Simulation summary

Calculations on Sr2SbCl [P3m1, No. 156] with DFT (PBEsol) yield a lattice constant a of 4.803 Å and a lattice constant c of 7.714 Å.
With PBE+D3(BJ), we obtain for Sb2OTe2 [C2/m, No. 12] a lattice constant a of 11.74 Å, a lattice constant b of 4.201 Å and a lattice constant c of 11.06 Å.
With DFT (PBEsol), we obtain for InAlSb2 [P-4m2] (under -2.25% of biaxial strain in the (001) plane) a lattice constant a of 4.372 Å and a lattice constant c of 6.494 Å.
Calculations on Cl substituting for O in CuO [P63mc] (1 in 18) with DFT (PBEsol) yield a lattice constant a of 3.114 Å, a lattice constant c of 5.378 Å, a mean distance from the doped site to its 4 nearest neighbours of 2.347 Å and a change in volume per atom of 2.979 %.
With r2SCAN meta-GGA, we obtain for CdIn6As4Sb3 [P1, No. 1] (distant pair) a lattice constant a of 7.688 Å, a lattice constant b of 11.75 Å, a lattice constant c of 11.77 Å and a shortest distance between the two Cd atoms of 6.290 Å.
Calculations on Cu4SbAs [P4mm, No. 99] with DFT (PBE) yield a lattice constant a of 3.934 Å and a lattice constant c of 6.036 Å.
Calculations on WSnSe4 [P-6m2, No. 187] with rev-vdW-DF2 yield a lattice constant a of 3.518 Å and a lattice constant c of 12.96 Å.
With DFT (PBEsol), we obtain for Sn replacing In in InAl3C3 [P-6m2, No. 187] (1 out of 4) a lattice constant a of 3.401 Å, a lattice constant c of 9.434 Å, a mean distance from the doped site to its 2 nearest neighbours of 2.081 Å and a change in volume per atom of -0.159 %.
With DFT-LDA, we obtain for TaWMoP3 [P3m1, No. 156] a lattice constant a of 3.221 Å and a lattice constant c of 9.657 Å.
With DFT (PBEsol), we obtain for PtPdSi [I-4m2, No. 119] a lattice constant a of 4.035 Å, a lattice constant c of 5.589 Å, a density of 12.03 g/cm³, a mean distance to the nearest neighbour of 2.454 Å and a shortest distance between two atoms of 2.454 Å.
Calculations on Al replacing Sn in Fe3Sn [P63/mmc, No. 194] (1 out of 6) with DFT (PBEsol) yield a lattice constant a of 5.303 Å, a lattice constant c of 4.239 Å, a mean distance from the doped site to its 12 nearest neighbours of 2.623 Å and a change in volume per atom of -2.090 %.
With DFT (PBEsol), we obtain for Se substituting for Br (site 3 of 3) in K2SnBr6 [P21/c] (8.33% Se) (remark: doubtful: the cells may differ in a second way, such as a distortion that only some of them made, so their differences needn't come from the stated change) a lattice constant a of 7.008 Å, a lattice constant b of 7.138 Å, a lattice constant c of 13.40 Å, a mean distance from the doped site to its nearest neighbour of 2.582 Å and a change in volume per atom of -2.282 %.
With DFT (PBE), we obtain for Zn substituting for Ga (site 3 of 5) in Ga5AlP4As2 [P3m1] (1 in 15) a lattice constant a of 3.947 Å, a lattice constant c of 19.58 Å, a mean distance from the doped site to its 4 nearest neighbours of 2.420 Å and a change in volume per atom of -0.327 %.
With r2SCAN meta-GGA, we obtain for K replacing Ba in CeMg2Si2-type BaPd2As2 (25% K doping) a lattice constant a of 4.369 Å, a lattice constant c of 5.764 Å, a mean distance from the doped site to its 16 nearest neighbours of 3.538 Å and a change in volume per atom of -1.109 %.
Calculations on IrNiCuAl3 [P4mm, No. 99] with DFT (PBE) yield a lattice constant a of 2.978 Å and a lattice constant c of 8.834 Å.
With DFT (PBEsol), we obtain for Al2PSb [Cm, No. 8] a lattice constant a of 7.110 Å, a lattice constant b of 4.105 Å, a lattice constant c of 7.152 Å, a density of 3.485 g/cm³, a mean distance to the nearest neighbour of 2.449 Å and a mean distance from P to its 4 nearest neighbours of 2.441 Å.